Q: What does optB88-vdW give for WTi$_{2}$TaC$_{4}$ in R3m, #160?
A: The N(E) within ~0.2 eV of E$_{F}$ is 0.352 states/eV per atom.

Task: estimate the TPSS result for ZrMoSe3Te in P3m1 (+1% biaxial strain in the (0001) plane, other dimensions held).
Answer: N(E) within ~0.2 eV of E$_{F}$ 0.382 states/eV per atom

Task: estimate the r2SCAN result for Sc3Sb2Se in P-3m1.
Answer: N(E) within ~0.2 eV of E$_{F}$ 0.354 states/eV per atom, unscreened plasma energy averaged over polarisation directions 3.366 eV, intraband plasma energy for polarisation parallel to the basal plane 3.684 eV, free-carrier plasma energy in the c direction 2.617 eV, mean ρ$_{0}$ × λ over crystal directions 24.68 10⁻¹⁶ Ω m² and bulk resistivity × MFP, basal plane 20.76 10⁻¹⁶ Ω m²

Task: estimate the WC result for Nb$_{4}$CuAl in I422, #97.
Answer: N(E) within ~0.2 eV of E$_{F}$ 0.902 states/eV per atom